reaction Ni(tmeda)Cl2* → Ni(tmeda)Cl* + Cl* on Al-terminated NiAl(100), tmeda: tetramethylethylenediamine | rev-vdW-DF2 (remark: it probably has a faster way to split) | d(Ni–Cl) at the transition state for the bond being cleaved: 3.23 Å | ν‡ (magnitude of the imaginary frequency, fixed slab): 57 cm-1 | net atomic Bader charges summed over the adsorbate in the transition state: -2.48 e | zero-point energy correction to the forward activation energy: -0.01 eV